First-principles data

| Crystal | System | Theory | Remark | Result |
|---|---|---|---|---|
| InGaZnO4 quenched into the amorphous state at 270 K ps⁻¹ | In atom (bonded to 5 O; to 6 O without the defect; 2.73 Å from the defect) at an O vacancy (charge 0; the missing O was bonded to 2 In, 1 Ga and 1 Zn; nearest metals Zn at 1.8 Å, In at 1.9 Å, In at 2.7 Å, Ga at 3.3 Å and Ga at 3.5 Å) | HSE06 on r²SCAN geometries | such values missed their lab check, which had only other elements; a learned potential made the glass; includes a lasting rearrangement of the glass | quadrupole coupling C_Q of ¹¹⁵In -149 MHz |
| non-crystalline In–Ga–Zn oxide with [In]:[Ga]:[Zn] = 4:2:3 | In atom (bonded to 5 O; 3.80 Å from the defect) at interstitial H (charge -1; as a hydroxyl; nearest metals Zn at 2.4 Å, Zn at 2.4 Å, Ga at 2.5 Å, Zn at 2.6 Å and Ga at 2.8 Å) | LAK on r²SCAN geometries | such values missed their lab check, which had only other elements; a learned potential made the glass; it may ionize in a larger cell; metals trap two of the electrons, and in HSE06 such forms are almost never as stable as charge +1 | quadrupole coupling C_Q of ¹¹⁵In 85 MHz |
| amorphous In-Ga-Zn oxide (In:Ga:Zn = 3:1:2) | In atom (bonded to 5 O at 2.06 to 2.22 Å), defect-free, quenched sample 3 | HSE06 on r²SCAN geometries | such values missed their lab check, which had only other elements; a learned potential made the glass | quadrupole coupling C_Q of ¹¹⁵In 210 MHz |
| non-crystalline In–Ga–Zn oxide with [In]:[Ga]:[Zn] = 4:1:1 | In atom (bonded to 6 O; 3.04 Å from the defect) at interstitial H (charge -1; as H on metal; nearest metals Zn at 1.6 Å, In at 1.8 Å, In at 3.0 Å, Ga at 3.2 Å and In at 3.2 Å) | LAK on r²SCAN geometries | such values missed their lab check, which had only other elements; a learned potential made the glass; usually not the lowest form at this charge | quadrupole coupling C_Q of ¹¹⁵In 108 MHz |
| non-crystalline In–Ga–Zn oxide with [In]:[Ga]:[Zn] = 2:1:1 | In atom (bonded to 5 O; 3.96 Å from the defect) at an O vacancy holding one H (charge +1; as H on metal; the missing O was bonded to 3 In and 1 Zn; nearest metals In at 1.9 Å, In at 2.5 Å, Zn at 2.6 Å, In at 2.7 Å and In at 3.3 Å) | r2SCAN | such values missed their lab check, which had only other elements; a learned potential made the glass; includes a lasting rearrangement of the glass | quadrupole coupling C_Q of ¹¹⁵In -176 MHz; field-gradient asymmetry η 0.68 |
| amorphous In2O3 | In atom (bonded to 5 O; to 6 O without the defect; 3.03 Å from the defect) at interstitial H (charge -1; as H on metal; nearest metals In at 1.9 Å, In at 2.0 Å, In at 2.9 Å, In at 3.0 Å and In at 3.2 Å) | r2SCAN | such values missed their lab check, which had only other elements; a learned potential made the glass; usually not the lowest form at this charge; the sign means little, as η is near 1 | quadrupole coupling C_Q of ¹¹⁵In -102 MHz; field-gradient asymmetry η 0.93 |
| amorphous indium-zinc oxide (1:1 In:Zn) | In atom (bonded to 6 O at 2.14 to 2.32 Å), quenched sample no. 3, free of defects | LAK on r²SCAN geometries | such values missed their lab check, which had only other elements; a learned potential made the glass | quadrupole coupling C_Q of ¹¹⁵In -101 MHz |
| non-crystalline In–Ga–Zn oxide with [In]:[Ga]:[Zn] = 10:1:1 | In atom (with a share of the trapped electrons; neighbours O at 2.07, 2.16, 2.25 and 2.55 Å; nearest metal Ga at 2.57 Å; 5.26 Å from the defect) at interstitial H (charge -1; as a hydroxyl; nearest metals In at 2.6 Å, Ga at 2.7 Å, In at 2.7 Å, In at 3.1 Å and Zn at 3.2 Å) | r2SCAN | such values missed their lab check, which had only other elements; a learned potential made the glass; metals trap two of the electrons, and in HSE06 such forms are almost never as stable as charge +1; includes a lasting rearrangement of the glass | quadrupole coupling C_Q of ¹¹⁵In -359 MHz; field-gradient asymmetry η 0.50 |